Simulation summary

According to MACE-MPA-0 (machine-learned potential), monoclinic Ca$_3$Zn$_2$CdS$_3$Se$_3$ (Cm) (remark: without LO-TO splitting) has a maximum zone-center phonon frequency (no LO-TO splitting) of 314 cm⁻¹.
At the PBEsol+D3(BJ) level, orthorhombic F (Fmmm) (under an applied pressure of 6 GPa) shows a computed E$_g$ of 2.10 eV.
According to PET-MAD-S 1.6 (machine-learned potential), tetragonal V$_5$Ir$_4$Pd (P4/mmm) has a Hill shear modulus of 90.62 GPa, a Young's modulus E in the Hill approximation of 240.5 GPa, an elastic constant C$_{11}$ of 369.2 GPa, an elastic constant C$_{12}$ of 120.4 GPa, an elastic constant C$_{13}$ of 197.4 GPa and an elastic constant C$_{33}$ of 316.7 GPa.
At the DFT-LDA level, orthorhombic Co$_2$N (Pbcn) shows a density of states within about 0.4 eV of the Fermi energy of 1.029 states/eV per atom.
At the MACE-MPA-0 (machine-learned potential) level, orthorhombic Sr$_2$PdAuIn$_4$ (Amm2) shows a V/N of 25.8 Å³ per atom.
According to DFT (PBEsol), tetragonal Ta$_5$Mn$_4$Fe (P4/mmm) (under an applied pressure of 16 GPa) has a density of states within about 0.2 eV of the Fermi energy of 0.375 states/eV per atom, a spin polarization around the Fermi energy of 37.36 % and a largest local magnetic moment (spin contribution) of 0.720 μB.
At the DFT (PBEsol) level, tetragonal Tl$_2$MnSnTe$_4$ (I$\bar{4}$2m) shows a bulk modulus K of 27 GPa.
According to SevenNet-l3i5 (machine-learned potential), orthorhombic NiPtCu$_3$ (Imm2) has a lowest zone-centre optic mode frequency (negative when imaginary) of 66.66 cm⁻¹.
At the r2SCAN meta-GGA level, hexagonal Nb$_2$IrAl$_3$ (P6$_3$/mmc) shows a density of 8.234 g/cm³, a mean distance to the closest neighbouring atom of 2.614 angstrom, a lattice parameter along the a axis of 5.174 angstrom, a lattice parameter c of 7.984 angstrom and an average Ir-site bond length (6 nearest neighbors) of 2.507 angstrom.
At the DFT (PBEsol) level, orthorhombic LaYAl$_2$O$_6$ (Imm2) (+1.6% [100] uniaxial strain, lateral dimensions fixed) shows a strain energy E$_s$ of 2.818 meV per atom and a σ$_{uniaxial}$ (tensile > 0) of 5.722 GPa.
According to CHGNet 0.3.0 (machine-learned potential), monoclinic Cu$_4$ScInAl$_2$S$_4$Se$_4$ (C2) (under biaxial strain of -1% in the (100) plane) has a strain energy E$_s$ of 0.531 meV per atom and a mean in-plane stress σ$_∥$ (positive = tensile) of -0.380 GPa.
At the DFT-LDA level, orthorhombic Pb$_3$GeHg$_2$Te$_6$ (Cmmm) shows a density of states within about 0.4 eV of the Fermi energy of 0.344 states/eV per atom.
According to DFT (PBEsol), orthorhombic TiWO$_5$ (Amm2) has a density of states within about 0.2 eV of the Fermi energy of 0.109 states/eV per atom.
According to optB88-vdW, trigonal PoBiBr (P3m1) (uniaxial strain ∥ [11$\bar{2}$0]: +1%) has a hole eff. mass (directional harmonic avg.) of 0.486 m_0, a strain energy E$_s$ of 0.399 meV per atom and a σ$_{uniaxial}$ (tensile > 0) of 0.338 GPa.
At the DFT-LDA level, trigonal ordered Ga$_{0.5}$Al$_{0.5}$As (P3m1) shows an average electron effective mass of 0.07 m_0.
According to DFT-LDA, trigonal Ti$_2$W$_7$ (P$\bar{3}$m1) has a density of states within about 0.2 eV of the Fermi energy of 0.727 states/eV per atom.